At the DFT (PBE) level, Mg$_2$ZnSTe$_2$ (P3m1) shows a volume of 29.2 Å³/atom.
According to HSE06@PBE, 8H-zinc monosulfide (P6$_3$mc) (biaxial ε$_∥$ = -1.5%, (0001) plane) has a theoretical smallest direct gap of 3.443 eV. In the lab, unstrained ZnS (8H, P63mc) shows a band gap of 3.83 eV.